First-principles data

Within r2SCAN+rVV10, adsorbed HCOOH on Si(110):H with every surface Si site bearing one H (adsorbed without dissociation, 0.80/nm²) (remark: not checked against measurements; at best metastable, as a reacted form is lower in r2SCAN+rVV10) is found to have an Ead (negative values indicate attraction to the surface) of -0.22 eV.